Calculations on the aqueous cleavage of the Ge-Ge bond of Ge(GeH3)2(OH)-GeH3 (a cluster model of germanium) by F⁻ with NH4⁺ (3 further explicit waters, etchant at 1 mol/L, its parts already together, direct path with no adduct) with r2SCAN-D4/SMD//B3LYP-D4 (remark: this method missed its lab check; the change with temperature is unreliable; ωB97M-V's barriers for Ge and SiGe are far above those from measured etch rates) yield a log₁₀(k_TST/s⁻¹) per bond (80 °C, [preassociated etchant] = 1 M) of -6.3. Calculations on Al-site K in wurtzite AlN in P63mc, No. 186 (charge -1, spin 1/2, about Cs symmetry, nucleus: Al with 4 N at 1.88 to 1.90 Å, 3.2 Å from the atom with the most spin, mean of 2 alike) with r2SCAN on HSE06 geometries yield an aluminum-27 nuclear quadrupole coupling eQV_zz/h of 2.21 MHz and a spin density integrated over the atom's Voronoi cell of -0.001 electrons. Calculations on an O atom (bonded to H and C) of intact adsorbed EtCOOH on bare (100)-oriented germanium surface with asymmetric dimers in a primitive (2×2) pattern (surface coverage 0.78 nm⁻²) with PBEsol ΔSCF on r2SCAN+rVV10 geometries (remark: less sure, as electrons probably drifted into a level that the hole pulls down) yield an O 1s binding energy (referenced to the vacuum level of the adsorbate-free surface, calibrated to one measured line) of 538.66 eV. Calculations on an O atom (bonded to 3 Ga; 3.72 Å from the defect) at an O vacancy (charge 0; the missing O was bonded to 3 Ga; nearest metals Ga at 1.4 Å, Ga at 1.5 Å, Ga at 2.3 Å, Ga at 3.3 Å and Ga at 3.3 Å) in glassy Ga2O3 with r2SCAN (remark: such values missed their lab check; a learned potential made the glass) yield a ¹⁷O quadrupolar coupling constant C_Q of 6.87 MHz and an electric field gradient asymmetry parameter of 0.42. Calculations on Cl2 adsorbed on the clean Pt(111) surface (coverage 0.94 per nm², reacted: split into 2 × Cl (on Pt), 1 Cl-Cl bond opened) with vdW-DF2 (remark: the same calculation in r2SCAN+rVV10 missed its lab check) yield a reactive adsorption energy relative to the gas-phase molecule (negative = exothermic) of -2.41 eV. With LAK on r2SCAN geometries, we obtain for an H atom (of a hydroxyl; nearest O at 0.975 and 1.92 Å; its O has In at 2.10 Å (which has 6 O), In at 2.26 Å (6 O), In at 2.32 Å (5 O); H at 2.17 Å) at two interstitial H from a split H2 (charge 0; as one H on metal and a hydroxyl; the metals nearest to either H are In at 1.9 Å, In at 2.0 Å, In at 2.5 Å, In at 2.6 Å and In at 2.7 Å) in amorphous In-Ga-Zn oxide (In:Ga:Zn = 10:1:1) (remark: such values missed their lab check, which had only other elements; a learned potential made the glass) a quadrupolar coupling C_Q(²H) of 0.262 MHz and an electric field gradient asymmetry parameter of 0.04. With harmonic transition-state theory on rev-vdW-DF2, we obtain for MoI4* → MoI3* + I* on the Si-terminated Mo5Si3(110) surface (remark: this method missed its lab check on barriers; it probably has a faster way to split; only an estimate, as no saddle converged) a lg(k_fwd/s⁻¹) at 200 °C of 8.6, a lg(k_fwd/s⁻¹) at 300 °C of 9.3, a lg(k_fwd/s⁻¹) at 400 °C of 9.7, a log10 k_b (s⁻¹ per site, unit coverages) at 300 °C of -11.0 and a log10 γ at 300 °C, γ = reaction probability per gas-surface collision of 0.0. Calculations on AlN (P63mc) at a doping level of 3.0×10²¹ cm⁻³ (6.25% substitution of N by S) (periodically doped with neutral impurities, r2SCAN cell parameters from before doping, excluding SOC) with HSE06 on r2SCAN geometries (remark: not checked against measurements) yield a valence-band shift ΔE_v relative to the undoped crystal, aligned at the host cores of -0.058 eV, a band-unfolding weight of the VBM state of 96 %, a S contribution to the valence band maximum of 7.2 %, a spin splitting at the top of the valence band (E_minority − E_majority) of 0.032 eV, a change in CBM energy due to doping, with the host atom cores as reference of -0.043 eV and a spectral weight retained by the conduction band edge of 54 %.